Computed values

When the AsGaIn≡As• defect near the interface of Al₂O₃ on As-ended In₀.₅Ga₀.₅As(001) (1.4 Å into the In0.5Ga0.5As from interface 2, the lower As-terminated (001) face of In0.5Ga0.5As against Al2O3, total charge 0, reaction: As-H → bare As + H in a nearby bond) is calculated with DFT (r2SCAN) (remark: one path at one site in one model; the bonds that change differ from those named; the reactants have a lower arrangement; not checked against measurements), the energy of the initial state relative to the neutral passivated site alone is 0.31 eV.

When wurtzite Ga₀.₇₅Sc₀.₂₅N with 2.08% In on the cation sublattice (cell and ions relaxed to zero stress, one Ga₃₅Sc₁₂InN₄₈ SQS cell, single ferroelectric domain) is calculated with DFT (r2SCAN) (remark: the same calculation in r2SCAN+rVV10 missed its lab check), the piezoelectric charge constant d33 is 8.2 pm/V, the piezoelectric charge constant d31 is -3.3 pm/V, the piezoelectric charge constant d15 is -3.2 pm/V and the effective piezoelectric coefficient d33,f of a clamped film along c is 5.31 pm/V.

We ran ωB97X-D3(BJ) on gaseous TiCp(OMe)3⁺ (doublet, cation of: (cyclopentadienyl)trimethoxotitanium) and found that its shortest Ti–C bond length (central atom to ligand) is 2.399 angstrom, its max. central atom-ligand distance d(Ti-C) is 2.871 angstrom, its shortest Ti–O bond length (central atom to ligand) is 1.741 angstrom, its max. central atom-ligand distance d(Ti-O) is 1.758 angstrom, its minimum cyclopentadienyl–titanium–oxygen angle is 101 deg and its largest Cp(centroid)–Ti–O angle is 126 deg.

When the reaction HfCl4 → HfCl4* (between the inhibitors) at a full inhibitor layer of 3-hexyne (bound by hexyne → C6H9* + ½ H2; 3.3 per nm²), less one molecule per cell, on bare Mo(110) slab (supercell area of 1.54 nm²) is calculated with optB88-vdW//r2SCAN+rVV10 (remark: not checked against measurements; the top may be a constrained point on the way into the layer), the ΔETS (vs. separated reactants) is -0.23 eV and the activation energy from the adsorbed state is 0.42 eV.

When the gas-phase dissociation AlMeBr2 → AlMeBr + Br is calculated with B2GP-PLYP-D3(BJ)//ωB97X-D3(BJ) (remark: not checked against measurements), the BDE at 0 K is 4.33 eV.

When Li on Al's site in zinc-blende AlAs in F-43m (charge -2, no free-carrier scattering, 1e20 defects/cm³) is calculated with HSE06 (partly with r2SCAN force constants) + T-matrix and Boltzmann transport (remark: the same calculation in r2SCAN missed its lab check on dopants that give free carriers; the defect's scattering is probably a little low; the change in the bonds probably reaches beyond the atoms calculated), the lattice thermal conductivity (T = 300 K, boundary mean free path Λb = 20 nm) is 6.73 W/(m K), the lattice thermal conductivity (T = 300 K, boundary mean free path Λb = 100 nm) is 13.7 W/(m K) and the lattice thermal conductivity (T = 300 K, boundary mean free path Λb = 1000 nm) is 25.2 W/(m K).

When acid hydrolysis of the In–O bond in the In₂O₃ cluster model In(OH)₂(H₂O)-OIn(OH)₂(H₂O) by aqueous H₃O⁺ (3 extra explicit H2O, [etchant] = 1 M, hydrolysis pathway) is calculated with r2SCAN-D4/SMD//B3LYP-D4 (remark: this method missed its lab check; the change with temperature is unreliable; the metal has fewer neighbors than in many solids, so may react far more easily than its film; the metal may hold too few waters; ωB97M-V's barriers on metals are below measured ones; forms with a further bridge, which can be much lower, were left out), the log10 k (Eyring, per bond, k in s⁻¹, 80 °C, 1 M etchant) is 5.7 and the log10 k (Eyring, per bond, k in s⁻¹, 160 °C, 1 M etchant) is 6.9.

We ran r2SCAN+rVV10//rev-vdW-DF2 on the elementary step MoNCl₃* → MoNCl₂* + Cl* on β-Mo₂N(001) (Mo/N termination) (remark: the same calculation in rev-vdW-DF2 missed its lab check; the top lies below the separated reactants or products) and found that its transition-state energy relative to the adsorbed reactant is 0.19 eV.

We ran transition-state theory on r2SCAN+rVV10 on the reaction Si3H8(g) → SiH(SiH3)2* + H* (dissociative adsorption) at the two atoms of one dimer (bare Ge and bare Ge) on otherwise H-saturated Si(001)(2×1) (surface supercell of 2.36 nm²) (remark: this method missed its lab check on barriers) and found that its log10 of the rate constant in s⁻¹ from the adsorbed state at 800 °C is 10.2 and its log10 of the rate constant in s⁻¹ from the adsorbed state at 1000 °C is 10.5.

We ran r2SCAN ΔSCF on r2SCAN+rVV10 geometries on a surface Si atom (bonded to 3 O, and to F of the adsorbate; 1.3 Å below the adsorbate-free surface's top heavy atom; one of 2 alike) beside reacted ClF3 (split into ClFO (with O from the slab, with no bond to the surface) and 2 × F (on Si)) on dehydrated amorphous SiO₂ with strained, exposed Si sites and 1.4 free OH/nm² (surface concentration Γ = 0.69 nm⁻²) (remark: its lab check passed, but had no case like this; one small patch, and a learned potential made the glass; the surface is metastable, as it has a lower form; other products may be lower) and found that its binding energy Eb of the silicon 2p3/2 level with respect to the vacuum level of the surface without adsorbates (calibrated to one measured line) is 109.47 eV, its Si 2p3/2 relative binding energy (substrate line set to zero) is 0.66 eV, its ΔBE_initial(Si 2p3/2) vs. substrate peak is 0.42 eV and its Si 2p3/2 XPS shift due to final-state effects, measured from the substrate's own peak is 0.24 eV.

We ran r2SCAN on HSE06 geometries on interstitial N next to interstitial O in 4H-SiC in P63mc (4H polytype, charge 0, spin 1/2, about Cs symmetry, nucleus: C with 4 Si at 1.84 to 1.91 Å, 2.67 Å from the atom with the most spin, mean of 2 alike) (remark: this charge is never the stable one) and found that its Voronoi spin population of the atom is 0.020 electrons.

When the activated complex through which TiF₄ and SiH₂Cl₂ exchange ligands in the gas phase to form TiClF₃ and SiH₂ClF (on the S = 0 spin surface) is calculated with ωB97X-D3(BJ), the interatomic distance R(Si-F) of the incipient bond is 1.79 angstrom and the Mayer bond order of the forming Si-F bond is 0.62.

When an H atom (neighbours Zn at 1.75 Å (which has 3 O), Zn at 1.89 Å (3 O); nearest O at 2.49 and 2.60 Å; H at 1.96 Å) with the most spin in its sphere at an O vacancy holding two H (charge +1; as two H on metals; the missing O was bonded to 4 Zn; nearest metals Zn at 1.8 Å, Zn at 1.9 Å, Zn at 1.9 Å, Zn at 2.1 Å and Ga at 3.5 Å) in amorphous In-Ga-Zn oxide (In:Ga:Zn = 5:1:6) is calculated with HSE06 on r2SCAN geometries (remark: a learned potential made the glass; the structure isn't a minimum in HSE06; this form is never the stable one in HSE06), the s-projected atomic spin population (PAW sphere) is 0.201 electrons.

We ran B3LYP-D4/C-PCM with no outer waters on aqueous [ZrCl3(OH)2(H2O)]⁻ (octahedral, singlet) and found that its internuclear distance between the most positively charged H and the O bonded to it is 0.971 angstrom, its ZPE is 133.4 kJ/mol and its zirconium coordination number (CN) is 6.

We ran DFT (r2SCAN) on an O atom (bonded to 3 In and 1 Zn; 3.58 Å from the defect) at an O vacancy (charge 0; the missing O was bonded to 2 In and 1 Ga; nearest metals In at 1.7 Å, In at 1.8 Å, Ga at 2.2 Å, In at 3.6 Å and Zn at 3.8 Å) in amorphous In-Ga-Zn-O (In:Ga:Zn = 10:1:1) (remark: such values missed their lab check; a learned potential made the glass; it may ionize in a larger cell) and found that its electric quadrupole coupling constant C_Q of the O-17 nucleus is 3.83 MHz and its electric field gradient asymmetry parameter is 0.76.

We ran r2SCAN+rVV10 on TiCl₄ on bare WC(0001) (W termination) (molecularly adsorbed at 1.14 per nm²) (remark: at best metastable, as a reacted form is lower in r2SCAN+rVV10) and found that its deformation energy of the surface is 0.70 eV, its deformation energy of the adsorbate is 3.63 eV, its E_int between the deformed adsorbate and surface is -6.87 eV, its E_ads,nl (nonlocal dispersion part of the adsorption energy) is -0.80 eV, its change in zero-point energy upon adsorption is 0.00 eV and its highest normal-mode wavenumber of the adsorbate in the harmonic approximation is 340 cm^-1.

When dissociative ionization of gas-phase BiF₄ by electron impact to give BiF₃⁺ + F + 2e⁻ is calculated with B2GP-PLYP-D3(BJ)//ωB97X-D3(BJ) (remark: not checked against measurements), the thermochemical threshold at 0 K is 13.39 eV.

We ran HISS on a substitutional Te impurity at the O site in monoclinic zirconium dioxide in P2₁/c (O site type: 3 × Zr at mean 2.09 Å, spin polarization 0 μB at q = +8 and 1 μB at q = +7) (remark: it has rearranged away from the named sites; one charge is never the lowest (negative U); an unsure charge correction; such values missed their lab check) and found that its Eem for electron capture at q = +8 (vertical, if radiative) is 1.21 eV and its optical ionization energy (vertical) for electron detrapping from charge +7 is 6.12 eV.

We ran DD-r2SCAN on a H–Si defect pair (Hᵢ–Si_Hf) in baddeleyite-type hafnia (most stable configuration of each charge state) (remark: not checked against measurements) and found that its lowest of the three principal elastic dipole components, charge -1, Fermi level pinned to the VBM (positive = lattice dilation) is 6.2 eV, its intermediate principal value of the elastic dipole tensor (positive = expansive) for charge state -1, Fermi level at the VBM is 12.2 eV and its highest principal component of the elastic dipole tensor, P_max (charge state -1, Fermi level at the valence band maximum, positive for expansion of the host) is 15.5 eV.

When one vanadium atom on an unsupported 1H-TaS₂ monolayer with a pair of sulfur vacancies stacked directly above one another in the two faces is calculated with rev-vdW-DF2 (remark: not checked against measurements; assumes that the spin changes freely), the barrier to cross the sheet from its landing position is 2.01 eV.

When C on N's site in β-Si3N4 in P63/m (2c (on the threefold axis) N site, neutral, 1 unpaired electron) is calculated with hybrid DFT (HSE06), the C-Si bond length (3 nearest Si atoms) is 1.81 angstrom and the spring constant along the C–Si axis for each of the 3 nearest Si atoms is 17.1 eV/Å².

When polar orthorhombic HfO₂ (No. 29) with 3.12% of the anions replaced by N and 1.56% of the O sites vacant to balance charge (stress-free Hf₃₂O₆₁N₂ cell, monodomain, 1 = long axis, 3 = polarization direction with fluorite as the nonpolar reference) is calculated with r2SCAN+rVV10 (remark: not checked against measurements), the stiffness matrix element C11 is 412 GPa, the stiffness matrix element C22 is 413 GPa, the stiffness matrix element C33 is 417 GPa, the stiffness matrix element C23 is 138 GPa, the stiffness matrix element C13 is 123 GPa and the stiffness matrix element C12 is 160 GPa.

We ran r2SCAN+rVV10 on lanthanum- and cerium-doped Pca2_1 HfO₂ with the two dopants on 6.25% and 3.12% of the cation sites respectively and 1.56% of the O sites vacant for charge compensation (σ = 0, Hf₂₉La₂CeO₆₃ SQS (one configuration), lowest path found for P reversal of 32 f.u., no constraint on the path) (remark: not checked against measurements; the saddle is unconfirmed) and found that its barrier height for polarization switching is 37.7 meV per formula unit.

We ran PBEsol at r2SCAN's lattice on a H–vacancy defect pair (Hᵢ–Va_Ga) in β-gallium(III) oxide (charge -2, at a 4-fold site of Ga, 4-fold site of Ga and a 4-fold site of Ga, C1 symmetry) and found that its bond length r(H–O) in the defect centre is 0.989 angstrom and its H···A distance (A = nearest acceptor faced by the defect H, here O) is 2.015 angstrom.